Calculated properties

| Crystal | Symmetry | System | Method | Remark | Result |
|---|---|---|---|---|---|
| ordered Hf0.5Zr0.5O2 | Pc | La_{Zr}-H_{i}, polar orthorhombic phase, Hf and Zr in alternate (001) planes, charge +1, spin 1/2, about C1 symmetry, nucleus: Zr with 7 O at 2.02 to 2.27 Å, 2.12 Å from the atom with the most spin | DD-PBE0 on HSE06 geometries | a lower, rearranged state exists; the isotropic part is numerically unsure by about 3 MHz; the isotropic part lacks core polarization | a_iso(⁹¹Zr) 14.8 MHz |
| wurtzite AlN | P63mc | interstitial N next to interstitial N, charge 0, C1 symmetry, local vibrational mode: the 3rd highest of 3 | r2SCAN | - | proportion of the vibrational mode's kinetic energy carried by one atom of the defect's nitrogen pair 0.41; mode kinetic energy fraction on N at 1.39 Å from the defect's N 0.38; fraction of the mode's kinetic energy on the other of the two defect N atoms 0.11; angle of the mode eigenvector to the crystallographic c axis at one of the defect's two nitrogen atoms 88 degrees |
| polar Pca2₁ phase of HfO2 with 12.5 cat.% Y and compensating vacancies on 3.12% of O sites | - | (111) film at 0% biaxial strain, one quasi-random Hf28Y4O62 cell, uniform polarization reversal with oxygen crossing the cation planes, through Pbcm | r²SCAN+rVV10 | this method missed its lab check; real films switch at far lower fields | forward-switching intrinsic E_c, from the steepest gradient of the energy–polarization path 23.6 MV/cm; intrinsic E_c from the steepest slope of the path (backward) 29.6 MV/cm |
| CH3OH* dissociation to CH2OH* + H* on CO/Rh(211) with 9.4 CO species/nm² | - | 1.07 nm² cell | harmonic transition-state theory on r²SCAN+rVV10//rev-vdW-DF2 | the same calculation in rev-vdW-DF2 missed its lab check on clean surfaces' barriers; the barrier may be far too high, as the path may not begin at the reactant's lowest pose; the slab's lower magnetic state isn't used | lg(k_fwd/s⁻¹) at 200 °C 4.1; lg(k_fwd/s⁻¹) at 300 °C 5.7; lg(k_fwd/s⁻¹) at 400 °C 6.8; 300 °C reverse rate constant per site at unit coverages, log10(k/s⁻¹) 10.8 |
| Ta4N5 | I4/m | interstitial Mg | r2SCAN | not checked against measurements | heat of solution of Mg from bulk magnesium -0.39 eV |
| brookite TiO2(111) (Pbca, free-standing slab, 4 cation layers) | - | indexed on a 9.2 × 5.4 × 5.1 Å cell, with 7 H2O taken up on each face per 74 Å² cell | r²SCAN+rVV10 | this method missed its lab check | surface energy σ (mean of both faces, relative to the crystal and free H2O at 0 K) -0.46 J/m^2; ΔE_ads per H2O vs. the bare slab (exothermic if negative) -1.104 eV |
| Sn(NMe2)4 adsorbed on bare In0.5Ga0.5As(110) | - | coverage 0.51 per nm², intact | r²SCAN+rVV10 | partly dissociated, with a bond stretched by over 18%; the alloy is an ordered stand-in | shortest Sn(adsorbate)-As(surface) bond length 2.63 Å; shortest N(adsorbate)-In(surface) bond length 2.29 Å; shortest N(adsorbate)-Ga(surface) bond length 2.01 Å; largest Sn-N bond length change upon adsorption 0.546 Å; largest C-N bond length change upon adsorption -0.020 Å; largest C-H bond length change upon adsorption 0.016 Å |
| dissociation of adsorbed AlHI2 into AlI2* and H* on Al-terminated NiAl(100) | - | - | optB88-vdW//rev-vdW-DF2 | the same calculation in rev-vdW-DF2 missed its lab check | activation barrier relative to the adsorbed reactant 0.35 eV; transition-state level on the energy profile, with the gas-phase reactant as zero -2.62 eV |
| amorphous phase of In-Ga-Zn-O with 3:2:1 cation stoichiometry | - | O atom (bonded to 1 In and 2 Ga; 2.94 Å from the defect) at an O vacancy (charge +2; the missing O was bonded to 4 In; nearest metals In at 2.4 Å, In at 2.4 Å, In at 2.6 Å, In at 2.7 Å and Ga at 3.3 Å) | HSE06 on r²SCAN geometries | such values missed their lab check; a learned potential made the glass; includes a lasting rearrangement of the glass | ¹⁷O quadrupole coupling C_Q (eQV_zz/h) 5.89 MHz |
| fluorinated bixbyite In2O3(111), with 3.4 F per nm² | - | reaction In(N2H4)* + 3 F* → In vacancy + InF3(N2H4)(g) at a top In atom (originally bonded to 3 O and 3 F), 1.78 nm² cell | rev-vdW-DF2//r²SCAN+rVV10 | not checked against measurements; a state may be metastable | desorption energy of the etching product 4.92 eV |
| barium and tungsten co-doped Hf0.5Zr0.5O2, monoclinic P21/c polymorph, 6.25% and 6.25% of cation sites respectively | - | stress-free, one quasi-random Hf14Zr14Ba2W2O64 cell | r²SCAN+rVV10 | - | mean static relative permittivity at constant strain 23.6; lowest principal static dielectric constant at constant strain 18.5; median principal value of the static relative permittivity tensor, constant strain 23.3; largest principal static dielectric constant at fixed strain 29.2 |
| orthorhombic ZrSi2 | Cmcm | unsupported (010) film with a thickness of 3.22 nm, made, 21 atomic layers, both faces Si-terminated and cut 2.14 Å above the next Zr layer, 300 K, current along [100] | r2SCAN | not checked against measurements | G_ball/W 14.2 G₀/nm; area-specific ballistic conductance G_bal/A 0.342 ×10¹⁵ S/m²; specific ballistic conductance (G/A) divided by its bulk value 1.03; conductivity normalised by its bulk value at the same constant τ 0.858 |
| InAl3As4 | P-43m | interstitial B, an ordered alloy | DD-RSH-CAM | a charge may not be stable; a lower state may be missing; this method missed its lab check | (3+/1+) thermodynamic transition level above the valence band edge 0.15 eV; (3+/1+) thermodynamic transition level below the conduction band edge 2.11 eV |
| 4H-SiC | P63mc | Be_{Si}-Cl_{C}, 4H polytype, charge 0, spin 1/2, on the hexagonal site of C and the quasi-cubic site of Si, about C1 symmetry, nucleus: Be with 3 C at 1.80 to 1.81 Å and 1 Cl at 2.23 Å, part of the defect, 3.89 Å from the atom with the most spin | r²SCAN on HSE06 geometries | - | isotropic ⁹Be HFCC a_iso -0.02 MHz; dipolar hyperfine coupling constant T of ⁹Be (A∥ = a_iso + 2T) -0.10 MHz; ⁹Be nuclear quadrupolar coupling constant C_Q 2.02 MHz; net spin within the atom's Voronoi cell 0.003 electrons |
| pristine Si(100) in the p(2×2) asymmetric-dimer structure | - | one impact of a neutral 25 eV Ar atom, incident at 75° from the normal, on a line that passes 1.56 Å from Si at the top and 1.55 Å from Si 0.7 Å below the top, slab at 0 K, depths below the host's highest atom, negative above it | r²SCAN molecular dynamics | one trajectory, not a mean | lattice kinetic energy of the slab at time 1.2 fs 0.00 eV; lattice kinetic energy of the slab at time 7.1 fs 0.00 eV; lattice kinetic energy of the slab at time 13 fs 0.00 eV; lattice kinetic energy of the slab at time 18.9 fs 0.00 eV; lattice kinetic energy of the slab at time 24.8 fs 0.00 eV; lattice kinetic energy of the slab at time 30.7 fs 0.00 eV |
| m-ZrO2 | - | Ir_{Zr}, charge +1, spin 1, about C1 symmetry, nucleus: O with 1 Ir at 1.98 Å and 2 Zr at 2.20 to 2.22 Å, 1.98 Å from the atom with the most spin | HSE06 | the ground state is unsure | site-projected net spin of p character (PAW sphere) 0.079 electrons |